First-principles data

At the transition-state theory on rev-vdW-DF2//r2SCAN+rVV10 level, the reaction Mo(NMe2)4 → Mo(NMe2)3* + NMe2* (Mo(NMe2)4 = tetrakis(dimethylamido)molybdenum) at a full inhibitor layer of butanethiol (bound by BuSH → C4H9* + S* + ½ H2; 2.7 per nm²), less one molecule per cell, on clean (110) facet of W (in-plane cell area 1.48 nm², pressure of the gas 10 Pa) (remark: not checked against measurements; from a constrained structure, not a true saddle; its electronic state is in doubt; the inhibitors move aside, over an unknown barrier; the top may be a constrained point on the way into the layer; with estimated vibrations) shows a log10 of the rate constant of the reaction from the adsorbed state in s⁻¹ (250 °C) of -3.9.

According to transition-state theory on HSE06-D3(BJ)//r2SCAN+rVV10, the reaction [C5H7O2]* + Ru(EtCp)2 → EtCp* + [C5H7O2]Ru(EtCp) (Ru(EtCp)2 = bis(ethylcyclopentadienyl)ruthenium) at a full inhibitor layer of acetylacetone (enol) (bound by Hacac + NH2* → C5H7O2* + NH3; 3.4 per nm²), less one molecule per cell, on a-Si₃N₄ surface bearing 4.3 NH₂ groups and 4.3 NH groups per nm² (in-plane cell area 1.16 nm², pressure of the gas 10 Pa) (remark: not checked against measurements; from a constrained structure, not a true saddle; its edge-sharing tetrahedra may be unusually reactive; one patch of a glass that a learned potential made; the slab has a lower form; with estimated vibrations) has a log10 of the rate constant of the reaction from the adsorbed state in s⁻¹ (250 °C) of -53.6.

According to transition-state theory on rev-vdW-DF2//r2SCAN+rVV10, the reaction OH* + BuSH → SBu* + H2O (BuSH = butanethiol) on amorphous Si2N2O with 1.7 NH2, 3.4 OH and 3.4 NH per nm² (1.18 nm² cell, gas at 10 Pa) (remark: this method missed its lab check on sticking probabilities; its edge-sharing tetrahedra may be unusually reactive; one patch of a glass that a learned potential made; the slab has a lower form; with estimated vibrations) has a log10 of the rate constant of the reaction from the adsorbed state in s⁻¹ (250 °C) of -3.3.

At the transition-state theory on HSE06-D3(BJ)//r2SCAN+rVV10 level, the reaction O-H* + Hf(MeCp)2Me(OMe) → O-Hf(MeCp)2Me* + MeOH (Hf(MeCp)2Me(OMe) = methoxo(methyl)bis(methylcyclopentadienyl)hafnium) at a full inhibitor layer of acetylacetone (enol) (bound by Hacac + OH* → C5H7O2* + H2O; 3.3 per nm²), less one molecule per cell, on a-HfO₂ (6.7 OH/nm²) (in-plane cell area 1.19 nm², pressure of the gas 10 Pa) (remark: not checked against measurements; a spectator ligand has slipped on or left its metal; one patch of a glass that a learned potential made; with estimated vibrations) shows a log10 of the rate constant of the reaction from the adsorbed state in s⁻¹ (250 °C) of -11.4.

At the transition-state theory on ωB97M-V//r2SCAN+rVV10 level, the reaction Hhfac → hfac* + H* (by O-H scission, opening one of the surface's Si-O bonds; Hhfac = hexafluoroacetylacetone (enol)) on amorphous SiO2 with 4.1 OH per nm² (1.45 nm² cell, gas at 10 Pa) (remark: r2SCAN+rVV10 missed its lab check on sticking probabilities; one patch of a glass that a learned potential made; the slab has a lower form; with estimated vibrations) shows a log10 of the rate constant of the reaction from the adsorbed state in s⁻¹ (250 °C) of 1.0.

According to transition-state theory on HSE06-D3(BJ)//r2SCAN+rVV10, the reaction O-H* + MoOF4 → O-MoOF3* + HF at a full inhibitor layer of aniline (bound by aniline + OH* → C6H6N* + H2O; 4.5 per nm²) on amorphous Al2O3 with 7.2 OH per nm² (1.11 nm² cell, gas at 10 Pa) (remark: not checked against measurements; from a constrained structure, not a true saddle; its electronic state is in doubt; one patch of a glass that a learned potential made; the slab has a lower form; the true top may be higher; with estimated vibrations) has a log10 of the rate constant of the reaction from the adsorbed state in s⁻¹ (400 °C) of -2.7.

At the transition-state theory on rev-vdW-DF2//r2SCAN+rVV10 level, the reaction HfCp2Cl2 → Hf(C5H5)2Cl* + Cl* (HfCp2Cl2 = dichlorobis(cyclopentadienyl)hafnium) on amorphous WO₃ with 4.1 OH/nm² (model of the native oxide on W) (in-plane cell area 1.46 nm², pressure of the gas 10 Pa) (remark: this method missed its lab check on sticking probabilities; a lower path may exist; one patch of a glass that a learned potential made; with estimated vibrations) shows a log10 of the rate constant of the reaction from the adsorbed state in s⁻¹ (250 °C) of 8.8.

According to transition-state theory on rev-vdW-DF2//r2SCAN+rVV10, the reaction Ru(chd)(CO)3 → C9H7O3Ru* + H* (by C-H scission; Ru(chd)(CO)3 = tricarbonyl(1,3-cyclohexadiene)ruthenium) at a full inhibitor layer of acetic acid (bound by AcOH → C2H3O2* + ½ H2; 7.6 per nm²) on bare Ru(0001) (1.57 nm² cell, gas at 10 Pa) (remark: not checked against measurements; a surface atom is drawn up, over an unknown barrier; from a constrained structure, not a true saddle; the inhibitors move aside, over an unknown barrier; with estimated vibrations) has a log10 of the rate constant of the reaction from the adsorbed state in s⁻¹ (250 °C) of -46.8.

At the transition-state theory on rev-vdW-DF2//r2SCAN+rVV10 level, the reaction [C5H7O2]* + MoO2Cl2 → Cl* + [C5H7O2]MoO2Cl* at a full inhibitor layer of acetylacetone (enol) (bound by Hacac + OH* → C5H7O2* + H2O; 3.0 per nm²) on hydroxylated ZrO₂(1̄11) in the monoclinic phase, with 4.5 bridging OH/nm² (in-plane cell area 1.33 nm², pressure of the gas 10 Pa) (remark: not checked against measurements; an unconfirmed saddle; with estimated vibrations) shows a log10 of the rate constant of the reaction from the adsorbed state in s⁻¹ (400 °C) of 6.0.

At the transition-state theory on rev-vdW-DF2//r2SCAN+rVV10 level, the reaction Ru(tmm)(CO)3 → Ru(tmm)(CO)2* + CO* (Ru(tmm)(CO)3 = tricarbonyl(trimethylenemethane)ruthenium) at a full inhibitor layer of 1,2,4-triazole (bound by triazole → C2H2N3* + ½ H2; 5.6 per nm²) on bare TiN(100) (1.78 nm² cell, gas at 10 Pa) (remark: not checked against measurements; from a constrained structure, not a true saddle; with estimated vibrations) shows a log10 of the rate constant of the reaction from the adsorbed state in s⁻¹ (250 °C) of -30.0.

At the transition-state theory on rev-vdW-DF2//r2SCAN+rVV10 level, the reaction SiMe2(C2H4CF3)(NMe2) → SiMe2(C2H4CF3)* + NMe2* (SiMe2(C2H4CF3)(NMe2) = (dimethylamino)dimethyl(3,3,3-trifluoropropyl)silane) on bare Cu(111) (0.88 nm² cell, gas at 10 Pa) (remark: this method missed its lab check on sticking probabilities; crowded by its periodic images; with estimated vibrations) shows a log10 of the rate constant of the reaction from the adsorbed state in s⁻¹ (250 °C) of -3.3.

According to transition-state theory on rev-vdW-DF2//r2SCAN+rVV10, the reaction N-H* + Ru(dmbd)(CO)3 → N-Ru(CO)3(dmbd·H)* (Ru(dmbd)(CO)3 = tricarbonyl(2,3-dimethylbutadiene)ruthenium) on NH₂/NH₃-terminated AlN(0001), with NH₂ on 3/4 and NH₃ on 1/4 of the topmost Al atoms (in-plane cell area 1.00 nm², pressure of the gas 10 Pa) (remark: this method missed its lab check on sticking probabilities; the polar slab has an unscreened field; with estimated vibrations) has a log10 of the rate constant of the reaction from the adsorbed state in s⁻¹ (250 °C) of -10.1.

According to transition-state theory on ωB97M-V//r2SCAN+rVV10, the reaction O-H* + Ru(EtCp)2 → O-Ru(EtCp)* + EtCpH (Ru(EtCp)2 = bis(ethylcyclopentadienyl)ruthenium) at a full inhibitor layer of (dimethylamino)trimethylsilane (bound by SiMe3(NMe2) + H* → SiC3H9* + C2H7N; 3.9 per nm²) on a-Ta₂O₅ (4.7 OH/nm²) (in-plane cell area 1.27 nm², pressure of the gas 10 Pa) (remark: not checked against measurements; crowded by its periodic images; from a constrained structure, not a true saddle; one patch of a glass that a learned potential made; the slab has a lower form; with estimated vibrations) has a log10 of the rate constant of the reaction from the adsorbed state in s⁻¹ (250 °C) of -54.3.

At the transition-state theory on optB88-vdW//r2SCAN+rVV10 level, the reaction [C6H6N]* + Hf(NMe2)4 → NMe2* + [C6H6N]Hf(NMe2)3 (Hf(NMe2)4 = tetrakis(dimethylamido)hafnium) at a full inhibitor layer of aniline (bound by aniline + OH* → C6H6N* + H2O; 4.2 per nm²), less one molecule per cell, on Cu₂O(100) with a bridging OH density of 5.6 nm⁻², as a model of the native oxide on Cu (in-plane cell area 1.43 nm², pressure of the gas 10 Pa) (remark: not checked against measurements; a higher saddle may lie on the way; an unconfirmed saddle; with estimated vibrations) shows a log10 of the rate constant of the reaction from the adsorbed state in s⁻¹ (250 °C) of -15.6.

According to transition-state theory on HSE06-D3(BJ)//r2SCAN+rVV10, the reaction Si-H* + EtOH → Si-OEt* + H2 (EtOH = ethanol) on silicon (100) surface, 2×1 dimer reconstruction, with one hydrogen atom on each dimer atom (in-plane cell area 1.18 nm², pressure of the gas 10 Pa) (remark: r2SCAN+rVV10 missed its lab check on sticking probabilities; with estimated vibrations) has a log10 of the rate constant of the reaction from the adsorbed state in s⁻¹ (250 °C) of -1.3.

At the transition-state theory on rev-vdW-DF2//r2SCAN+rVV10 level, the reaction [C5H7O2]* + CoCp2 → C5H5* + [C5H7O2]Co(C5H5)* (CoCp2 = bis(cyclopentadienyl)cobalt) at a full inhibitor layer of acetylacetone (enol) (bound by Hacac → C5H7O2* + ½ H2; 2.7 per nm²) on bare Co(0001) (1.47 nm² cell, gas at 10 Pa) (remark: not checked against measurements; a structure isn't fully relaxed; from a constrained structure, not a true saddle; with estimated vibrations) shows a log10 of the rate constant of the reaction from the adsorbed state in s⁻¹ (250 °C) of -24.2.